Computed values

Within GGA-PBEsol, F diffusion along the Σ11 [1-10] symmetric tilt boundary with a (113) boundary plane in fcc Ir (remark: the same calculation in r2SCAN missed its lab check) is found to have an energy of the segregated solute minus that at its most stable site in bulk Ir of -1.09 eV.
Within GGA-PBEsol, interfacial diffusion of Ti along the N-terminated Ir(111)–TiN(111) coincidence boundary (16:13 coincidence cell, rotation angle 13.9°, TiN strained by 0.8% and 0.8%) (remark: the same calculation in r2SCAN missed its lab check; an idealized interface) is found to have an energy of the segregated solute minus that at its most stable site in bulk Ir of -1.84 eV.